1. Al2GeSiO7 (space group Cm): GGA-PBE electron effective mass 0.45 m_e
2. AlGa2O6Sc (space group Cm): RPBE electron effective mass 0.35 m_e
3. GeO12SnTi4 (space group C2): vdW-DF-cx electron effective mass 1.84 m_e
4. Au2BiGaO4 (space group P-3m1): vdW-DF-cx (remark: doubtful: the gap is so narrow that the bands may be inverted) electron effective mass 0.44 m_e
5. GeHfMg2O6 (space group R3): DFT-LDA electron effective mass 0.49 m_e
6. AsGa: TASK electron effective mass 0.08 m_e [experimental value: electron mass 0.065 m_e (Gamma valley)]
7. Ba2Br3Cl3Cs2 (space group Pmm2): optB88-vdW electron effective mass 0.43 m_e
8. GeS, ultrathin sheet, at the lattice parameters of SnS: DFT-LDA electron effective mass 0.32 m_e
9. H2O6TiW (space group R3): GGA-PBE electron effective mass 0.75 m_e
10. C2SiZr (space group P3m1): GGA-PBEsol (remark: doubtful) electron effective mass 0.54 m_e
11. monoclinic AlNbO4 (space group C2/m), +3% biaxial strain in the (100) plane: optB86b-vdW (remark: doubtful) electron effective mass 1.34 m_e
12. S3SeSr4 (space group Pm-3m): GGA-PBEsol electron effective mass 0.39 m_e